Simulation summary

Compound  Space group  System  Functional  Remark  Result
HfO4Zr  Pc  Si_Hf-N_O associate, polar orthorhombic phase, Hf and Zr in alternate (001) planes, charge 0, spin 1/2, on the O site with 2 Hf and 1 Zr at a mean 2.11 Å, about C1 symmetry, nucleus: Si with 4 O at 1.68 to 1.98 Å and 1 N at 1.83 Å, part of the defect, 1.83 Å from the atom with the most spin  r2SCAN on HSE06 geometries  this charge is never the stable one; the isotropic part lacks core polarization  Fermi-contact hyperfine coupling a for silicon-29 41.3 MHz; anisotropic ²⁹Si hyperfine constant b (A∥ = a + 2b) 0.86 MHz
single Cl atom inserted into amorphous Ta4N  -  one cell, deepest site, nearby atoms: Ta (2.43, 2.46, 2.68, 2.76, 2.78 Å)  r2SCAN meta-GGA  a most stable site has a host atom moved to another place, and a lower one may have been missed; a learned potential made the glass  Bader atomic charge q(Cl) -0.88 e; approximate volume change per added Cl atom 15.6 Å^3; greatest distance moved by a host atom (one of the nitrogen atoms) 3.06 Å
cyclo[C(CH3)(SiH)CHCHCHCH] adsorbed on Si-terminated ZrSi2(021) (axes c < a < b)  -  -  rev-vdW-DF2  -  net adsorbate charge (Bader partitioning of the electron density) -1.16 e; work function shift on adsorption at 1 adsorbate per 0.92 nm² -0.87 eV; highest-frequency harmonic mode of the adsorbate 3109 cm-1
gaseous Ir(OH)4F2  -  -  ωB97M-V//ωB97X-D3(BJ)  strong spin-orbit coupling is left out  energy of the doublet relative to the quartet 5.8 kJ mol⁻¹
aq. H2O2 oxidation of Si(GeH3)(OH)2-GeH3 (Si-Ge bond, SiGe cluster model)  -  multistep oxidation in 1 M etchant with 2 extra explicit solvent waters  ωB97M-V/C-PCM//B3LYP-D4  this method missed its lab check  ΔG_RC relative to isolated reactants (T = 25 °C) 18.0 kJ mol⁻¹; free energy of TS1 with respect to the isolated reactants at 25 °C (Si–O formation with 2 H transfers) 100.7 kJ mol⁻¹; G(adduct intermediate) − G(separated reactants) at 25 °C 68.6 kJ mol⁻¹; Gibbs free energy of TS2 (Ge–O bond formation, Si–Ge and O–O bond cleavage, H transfer) relative to the separated reactants at 25 °C 83.6 kJ mol⁻¹; ΔG of the product complex vs. separated reactants (25 °C) -459.0 kJ mol⁻¹
organosilicate glass (SiCOH) with one methyl group to three Si (modelled as Si30C10O55H30)  -  reaction Si-O + HBr → Si-Br + H-O of one molecule with one Si-O bond, at one 1.61 Å bond picked as typical, with the attacked Si bonded to 4 O, and the leaving O to 2 Si at an angle of 138° to the bond, before the molecule comes  r2SCAN+rVV10  the glass is a bond-switching model  Bader charge on Si at the site of attack 3.26 e; q_Bader(leaving O) -1.64 e
(111)-oriented rock-salt SrO/BaO superlattice  -  repeat unit of 3 + 1 cation layers, cell fully relaxed in R-3m, pseudocubic a, b, c from shortest to longest, fixed-cell monodomain response at 0 K  DFT-LDA  not checked against measurements  out-of-plane dielectric constant between fields of ±1 MV/cm 24.2; out-of-plane ΔP at E = 1 MV/cm 2.05 μC/cm2; energy storage density (ESD) for a cross-plane field of 1 MV/cm 1.03 J/cm³
bare Si(111)-2×2 with adatoms  -  gain peak (mostly the umbrella of CH3 bonded to Si) in the infrared difference spectrum (after less before, reacting groups only, field normal to the surface, 20 cm-1 line width) of the step SiH3CH3(g) → SiH2CH3* + H* (at an adatom and the nearest rest atom (bare Si and bare Si)), cell area 1.5 nm²  r2SCAN+rVV10  not checked against measurements; the product may have lower forms  IR intensity increase ΔI per cell, as one line of the same peak height 1.8 km/mol
intermediate in the aqueous oxidation of the Si-H bond of SiF3-H by H2SO5  -  3 further explicit waters, etchant at 1 mol/L, its parts already together, multistep oxidation; at this point: adduct  ωB97M-V/SMD//B3LYP-D4  -  Si-H Wiberg bond order (bond to the leaving group) 0.83; IAO-derived charge of the silicon center 1.78 e; IAO atomic charge on the departing H atom -0.23 e; Wiberg bond index of the newly formed Si–O bond 0.41
amorphous phase of In-Ga-Zn-O with 5:1:3 cation stoichiometry  -  In atom (with a share of the trapped electrons; neighbours O at 2.16, 2.24, 2.28, 2.31 and 2.34 Å; nearest metal In at 3.15 Å; 1.87 Å from the defect) at an O vacancy (charge 0; the missing O was bonded to 4 In; nearest metals In at 1.8 Å, In at 1.9 Å, In at 1.9 Å, In at 3.6 Å and In at 3.7 Å)  LAK ΔSCF on r2SCAN geometries  not checked against measurements; a learned potential made the glass  In 3d core-level binding energy shift relative to the In average in the defect-free film -0.14 eV
hydroxylated monoclinic ZrO2(-111), with 4.5 bridging OH per nm²  -  C atom (in C10H31N5Ta; bonded to 3 H and N; one of 10 alike) of reacted Ta(NMe2)5 (turned into C10H31N5Ta (with H from the slab, on O)), coverage 0.75 per nm²  PBEsol ΔSCF on r2SCAN+rVV10 geometries  not checked against measurements; other products may be lower  C 1s XPS binding-energy shift relative to C bonded to 3 H and N in gas-phase pentakis(dimethylamino)tantalum -0.30 eV
α-Al2O3(0001) bearing 5.1 terminal OH and 5.1 bridging OH per nm² (hydroxylated)  -  reaction O-H* + ZnEt2 → O-ZnEt* + C2H6 (first ligand exchange), 1.37 nm² supercell  transition-state theory on HSE06-D3(BJ)//r2SCAN+rVV10  r2SCAN+rVV10 missed its lab check on barriers  log10(k_f/s⁻¹) at 100 °C starting from the adsorbed pre-reaction complex 4.5; log10(k_f/s⁻¹) at 200 °C starting from the adsorbed pre-reaction complex 6.0; log10(k_f/s⁻¹) at 300 °C starting from the adsorbed pre-reaction complex 7.0; log10(k_f/s⁻¹) at 400 °C starting from the adsorbed pre-reaction complex 7.7
abstraction saddle point of the gas-phase reaction Ti(CH3)Cl3 + NH2 → Ti(CH2)Cl3 + NH3  -  S = 1/2 pathway  ωB97X-D3(BJ)  -  r(C–H) for the bond being broken 1.29 Å; C–H Mayer BO (bond being broken) 0.49; forming N–H bond length 1.30 Å; N–H Mayer bond order (forming bond) 0.50
B4 OZn  -  S_O-Na_Zn associate, minimum-energy configuration at every charge state  HSE06 hybrid DFT  not checked against measurements  hydrostatic strain-induced shift in formation energy for charge state q = +1 at ΔV/V = -1.5%, with E_F at the valence band maximum 251 meV; hydrostatic strain-induced shift in formation energy for charge state q = +1 at ΔV/V = +1.5%, with E_F at the valence band maximum -259 meV; change in defect formation energy at -2% biaxial strain in the (001) plane for charge state +1, with the Fermi level at the VBM 233 meV; change in defect formation energy at +2% biaxial strain in the (001) plane for charge state +1, with the Fermi level at the VBM -333 meV; strain-induced shift in formation energy for the lowest-energy defect orientation, uniaxial stress along [100], -1% strain, q = +1, E_F = E_VBM -15 meV; strain-induced shift in formation energy for the lowest-energy defect orientation, uniaxial stress along [100], +1% strain, q = +1, E_F = E_VBM -72 meV
aminated m-HfO2(001) (3.8 μ-NH2 nm⁻², 3.8 μ-OH nm⁻²)  -  surface Hf atom (bonded to 5 O and N, and to C of the adsorbate; 1.3 Å below the adsorbate-free surface's top heavy atom) beside intact adsorbed CO, θ = 0.95 nm⁻²  r2SCAN+rVV10  the surface is metastable, as it has a lower form  d_min(Hf–O) 2.00 Å; longest Hf-O bond distance 2.22 Å; interatomic distance between bonded Hf and N atoms 2.22 Å; Hf–C(ads) bond length 2.50 Å
amorphous gallium zinc oxide with an atomic Ga:Zn ratio of 5:1  -  O atom (bonded to 3 Ga at 1.85 to 1.96 Å), pristine structure from quench run 4  HSE06 on r2SCAN geometries  such values missed their lab check; a learned potential made the glass  C_Q(¹⁷O) 5.35 MHz